Formula & System & Method & Remark & Si–H bond length in the adsorbate [angstrom] & Si–Cl bond length in the adsorbate [angstrom] \\
\hline
SiH$_{3}$Cl on Si-terminated tetragonal WSi$_{2}$(112) with 8.0 preadsorbed Cl atoms per nm² & supercell area of 1.24 nm² & rev-vdW-DF2 & the surface itself rearranges; the layer has a lower arrangement that the search missed; may include a further rebuilding of the surface & 1.49 & 2.07 \\